Computed values

DFT-HSE06 run on AgCrTiS4 (P2), V substituting for Ti (site 2 of 2), 1 in 4 finished: theoretical widest gap near the Fermi level = 0.873 eV, theoretical gap between filled and empty levels = 0.873 eV, net spin moment of the cell = 13 μB, largest spin moment on one atom = 2.935 μB
DFT-r2SCAN run on Zn3S2Te (Cc), P_S center (site 1 of 2), site fraction 1/12 (remark: doubtful: the moment doesn't fit the electron count, so bands are partly filled on this k-mesh) finished: net spin moment of the cell = 0.861 μB, largest spin moment on one atom = 0.137 μB
DFT-PBEsol run on HfZr2Ag, (110)-cut slab, approximately 9 Å thick, with Nb on the outermost Zr sites finished: density of states within about 0.2 eV of the Fermi level = 1.378 states/eV per atom
r2SCAN+rVV10 run on HfRh3B (Pm-3m), neutral Hf vacancy, 35-atom cell, from the pure elements finished: formation energy = 4.9 eV